Simulation summary

According to SCAN, Pt₄BiSb₇ in R3, No. 146 (remark: doubtful: it includes the strain energy of another functional's geometry) has a mixing energy relative to PtBi₂ and PtSb₂ in the Pa-3 structure of 6.502 meV per atom.
At the SCAN level, Pt₄Bi₃Sb₅ in R3, No. 146 (remark: doubtful: it includes the strain energy of another functional's geometry) shows a mixing energy relative to PtBi₂ and PtSb₂ in the Pa-3 structure of 9.940 meV per atom.